{"compound": "nickel monosilicide (NiSi)", "space_group": "No. 62", "system": "Si vacancy (VSi)", "method": "r2SCAN + dilute-defect thermodynamics", "remark": "not checked against measurements", "effective formation energy at low temperature (stoichiometric crystal) [eV]": 1.38}
{"compound": "Mo3Al", "space_group": "Pm-3n", "system": "Al vacancy", "method": "r2SCAN + dilute-defect thermodynamics", "remark": "not checked against measurements", "effective formation energy at low temperature (stoichiometric crystal) [eV]": 3.14}
{"compound": "ruthenium monoaluminide (RuAl)", "space_group": "No. 221", "system": "Ru vacancy (VRu)", "method": "RPBE + dilute-defect thermodynamics", "remark": "not checked against measurements", "effective formation energy at low temperature (stoichiometric crystal) [eV]": 1.40}
{"compound": "dizirconium silicide (Zr2Si)", "space_group": "No. 140", "system": "Si vacancy (VSi)", "method": "RPBE + dilute-defect thermodynamics", "remark": "not checked against measurements", "effective formation energy at low temperature (stoichiometric crystal) [eV]": 2.31}
{"compound": "Ni2Si", "space_group": "Pnma", "system": "Ni vacancy, the 4c Ni site whose nearest neighbor is Si at 2.32 Å", "method": "r2SCAN + dilute-defect thermodynamics", "remark": "not checked against measurements", "effective formation energy at low temperature (stoichiometric crystal) [eV]": 0.90}
{"compound": "dipalladium silicide (Pd2Si)", "space_group": "No. 189", "system": "interstitial Si (Si_i)", "method": "r2SCAN + dilute-defect thermodynamics", "remark": "not checked against measurements; the crystal distorts easily, so it may depend on the cell; a host atom left its site as it relaxed; may not be converged with the cell's size; may depend on the cell's size", "effective formation energy at low temperature (stoichiometric crystal) [eV]": 0.76}
{"compound": "LuSi", "space_group": "Cmcm", "system": "interstitial Si", "method": "RPBE + dilute-defect thermodynamics", "remark": "not checked against measurements", "effective formation energy at low temperature (stoichiometric crystal) [eV]": 3.20}
{"compound": "Cu3Al", "space_group": "Pmmn", "system": "Cu on Al's site, with the a axis shorter than b", "method": "r2SCAN + dilute-defect thermodynamics", "remark": "not checked against measurements", "effective formation energy at low temperature (stoichiometric crystal) [eV]": 0.37}
{"compound": "YSi", "space_group": "Cmcm", "system": "Y vacancy", "method": "r2SCAN + dilute-defect thermodynamics", "remark": "not checked against measurements", "effective formation energy at low temperature (stoichiometric crystal) [eV]": 2.08}
{"compound": "hafnium disilicide (HfSi2)", "space_group": "No. 63", "system": "Hf vacancy (VHf)", "method": "PBEsol + dilute-defect thermodynamics", "remark": "not checked against measurements", "effective formation energy at low temperature (stoichiometric crystal) [eV]": 0.82}
{"compound": "Ni5Al3", "space_group": "No. 65", "system": "Al vacancy (VAl), Al at 4j, with b > a", "method": "PBEsol + dilute-defect thermodynamics", "remark": "not checked against measurements", "effective formation energy at low temperature (stoichiometric crystal) [eV]": 2.07}
{"compound": "Zr4Al3", "space_group": "No. 191", "system": "Zr vacancy (VZr), Zr 2e site", "method": "r2SCAN + dilute-defect thermodynamics", "remark": "not checked against measurements", "effective formation energy at low temperature (stoichiometric crystal) [eV]": 2.35}
{"compound": "Al3Ni", "space_group": "No. 62", "system": "interstitial Ni (Ni_i)", "method": "PBEsol + dilute-defect thermodynamics", "remark": "not checked against measurements", "effective formation energy at low temperature (stoichiometric crystal) [eV]": 1.18}
{"compound": "nickel disilicide (NiSi2)", "space_group": "No. 225", "system": "Ni vacancy (VNi)", "method": "r2SCAN + dilute-defect thermodynamics", "remark": "not checked against measurements; the real crystal may never be dilute in its defects", "effective formation energy at low temperature (stoichiometric crystal) [eV]": 0.62}
{"compound": "diplatinum silicide (Pt2Si)", "space_group": "No. 139", "system": "Pt on the Si site (PtSi)", "method": "RPBE + dilute-defect thermodynamics", "remark": "not checked against measurements", "effective formation energy at low temperature (stoichiometric crystal) [eV]": 2.58}
{"compound": "tungsten silicide (WSi2)", "space_group": "No. 139", "system": "W vacancy (VW)", "method": "PBEsol + dilute-defect thermodynamics", "remark": "not checked against measurements", "effective formation energy at low temperature (stoichiometric crystal) [eV]": 2.03}